Calculated properties

Formula & Symmetry & Case & Method & Result \\
\hline
CuMgO2 & I41/amd, No. 141 & evaluated at temperature T = 600 K & DFT-r2SCAN & a-axis lattice thermal conductivity 12 W/m·K; κ$_{ph}$ ∥ b 12 W/m·K; κ$_{lat}$ (c axis) 4.3 W/m·K \\
BaMn$_{2}$P$_{2}$ & No. 139 & at 600 K & DFT-r2SCAN & a-axis lattice thermal conductivity 3.1 W/m·K; κ$_{ph}$ ∥ b 3.1 W/m·K; κ$_{lat}$ (c axis) 1.6 W/m·K \\
TlTbSe$_{2}$ & No. 166 & at 300 K & r²SCAN+rVV10 & a-axis lattice thermal conductivity 1.7 W/m·K; κ$_{ph}$ ∥ b 1.7 W/m·K; κ$_{lat}$ (c axis) 1.3 W/m·K \\
Na$_{2}$NpPuN$_{4}$ & No. 10 & at 600 K & DFT-r2SCAN & lattice heat conductivity 3.0 W/m·K; isotopically pure lattice thermal conductivity 3.0 W/m·K; polycrystalline lattice thermal conductivity (100 nm grain size) 2.5 W/m·K; phononic thermal diffusivity 1.1 mm²/s; C$_{V}$ 2.69 MJ/(m³ K); heat-capacity-weighted phonon–phonon linewidth in per cent of frequency 6.0 \\
NbSiO4 & I41/amd & at 300 K & DFT-r2SCAN & lattice heat conductivity 21 W/m·K; isotopically pure lattice thermal conductivity 21 W/m·K; polycrystalline lattice thermal conductivity (100 nm grain size) 13 W/m·K; phononic thermal diffusivity 8.3 mm²/s; C$_{V}$ 2.57 MJ/(m³ K); heat-capacity-weighted phonon–phonon linewidth in per cent of frequency 1.1 \\
Rb$_{2}$PoSe$_{4}$ & No. 12 & at 300 K & r²SCAN+rVV10 & a-axis lattice thermal conductivity 0.98 W/m·K; κ$_{ph}$ ∥ b 0.85 W/m·K; κ$_{lat}$ (c axis) 1.3 W/m·K \\
double perovskite Ca$_{2}$GaNbO$_{6}$ & - & at 300 K & DFT-r2SCAN & a-axis lattice thermal conductivity 5.7 W/m·K; κ$_{ph}$ ∥ b 5.3 W/m·K; κ$_{lat}$ (c axis) 5.9 W/m·K \\
GeO & No. 29 & at 600 K & r²SCAN+rVV10 & lattice heat conductivity 5.7 W/m·K; isotopically pure lattice thermal conductivity 5.8 W/m·K; polycrystalline lattice thermal conductivity (100 nm grain size) 3.9 W/m·K; phononic thermal diffusivity 2.3 mm²/s; C$_{V}$ 2.48 MJ/(m³ K); heat-capacity-weighted phonon–phonon linewidth in per cent of frequency 3.7 \\